Task: estimate the r2SCAN+rVV10 result for W(CO)6 adsorbed on amorphous SiO2 with 4.1 Si-CH3 per nm² (coverage 0.69 per nm², intact) (remark: one small patch, and a learned potential made the glass).
Answer: shortest nonbonded O···Si distance between adsorbate O and surface Si 3.50 Å